Computed values

| formula | space group | system | functional | formation energy [eV] |
|---|---|---|---|---|
| Al₂C₂NTi₅ | R3̄m, rhombohedral | neutral O interstitial, 40-atom supercell, referenced to the pure elements | r2SCAN | -3.9 |